Computed values

- chalcopyrite CuGaSe2, selenium-site bismuth (BiSe), on 1 of 16 sublattice sites: r2SCAN meta-GGA lattice parameter a 5.626 Å, unit-cell edge length c 11.26 Å, ⟨d⟩ from the doped site to its 4 NNs 2.623 Å, lattice volume change on a per-atom basis 2.073 %
- SrAg2SeTe (11-20) surface (P3m1), slab thickness = 4.5 Å: MS0 calculated electronic band gap 1.66 eV
- ZrMoS2Te2 (P3m1), neutral missing zirconium atom (VZr), simulation box of 24 atoms: r2SCAN meta-GGA DOS within ~0.4 eV of E_F 0.250 states/eV per atom
- ScTaO4 (I41/a): GW (G₀W₀@r2SCAN) calculated electronic band gap 5.58 eV
- PtPd3Sb (C2/m), Au substituting for Pd (next to 6 Pd, 1 Pt and 5 Sb), 1 in 18: r2SCAN meta-GGA substitutional energy 0.71 eV
- RuPdAs (110) surface (F-43m), slab thickness = 10.1 Å: DFT (PBEsol) DOS within ~0.2 eV of E_F 0.621 states/eV per atom
- NpPd2Ge2 (I4/mmm), (100) surface, 8.2 Å film: DFT (PBEsol) spin polarization P close to the Fermi level 66.22 %, largest atomic spin magnetic moment 3.881 μB
- La2GaN3 (C2/c), gallium-site germanium (GeGa), on 1 of 4 sublattice sites: BLYP calculated largest spacing between adjacent energy levels near the Fermi level 1.618 eV, calculated occupied-unoccupied gap 0.000 eV